First-principles data

Na2MnSiSe4 (P-4), +1% biaxial strain in the (100) plane by HSE06 -> computed Eg 2.93 eV
TiNiCu₂ (F4̄3m, #216) by PBEsol -> heat of formation -0.17 eV/atom
Cd₃SbBr₃ (Pm3̄m, #221) by HSE06 -> D(E) averaged from about 0.2 eV below to about 0.2 eV above EF 0.080 states/eV per atom
As2SSe2 (C2/m), at 2 GPa by vdW-DF-cx -> reciprocal of the direction-averaged inverse hole effective mass 0.247 m_0
Cu₂HgSnTe₄ (Fmm2, #42) by HSE06 -> computed Eg 0.46 eV
CoNiGa₂ (P4/mmm, #123), P4/mmm order with 33% unlike pairs by HSE06 -> computed Eg 0.00 eV
InAl3P2SbAs (Cm), -1% biaxial strain in the (100) plane by HSE06 -> computed Eg 1.61 eV
ZrSnSe₂S₂ (P4̄, #81), at 6 GPa by LDA (remark: doubtful) -> reciprocal of the direction-averaged inverse hole effective mass 0.794 m_0
SnMg₂S₃ (P3m1, #156) by LDA -> heat of formation -1.04 eV/atom
BAl3As2P2 (Pm) by LDA (remark: doubtful) -> reciprocal of the direction-averaged inverse hole effective mass 0.426 m_0
Rb₂NaCoH₆ (P3̄m1, #164) by HSE06 -> computed Eg 4.18 eV
Fe₂IrCo₂NiGa₂ (P4̄m2, #115) by AM05+SOC -> computed Eg 0.00 eV
NaMg₅ (P6/mmm, #191) by PBEsol -> computed Eg 0.00 eV
TaMnNi₂ (I4/mmm, #139) by PBEsol -> D(E) averaged from about 0.2 eV below to about 0.2 eV above EF 0.711 states/eV per atom, average Fermi velocity 3.380 10⁵ m/s, spin polarization around the Fermi energy -29.27 %, maximum spin magnetic moment on a single atom 2.025 μ_B, magnetocrystalline anisotropy energy E_MCA (positive favors an easy axis) -0.646 meV atom⁻¹, K_MCA (> 0 for an easy axis) -8.478 MJ/m³
TiV₅ (Cmmm, #65) by HSE06 (remark: without LO-TO splitting) -> highest optical phonon frequency at Γ 283 1/cm
CrInF₆ (R3̄, #148) by WC -> magnetic moment 0.38 Bohr magnetons per atom